DFT results

Within r2SCAN+rVV10 shifted to the HSE06 gap, Rb₄Zr₃Te₁₆ [No. 15] is found to have a refractive index n (λ → ∞) of 3.15, an electronic dielectric constant of 9.91, a refractive index at 589 nm of 4.07, a Δn (long-wavelength limit) of 0.666, a birefringence at a wavelength of 589 nm of 1.272 and an absorption threshold for vertical transitions at α = 1 μm⁻¹ of 1.62 eV.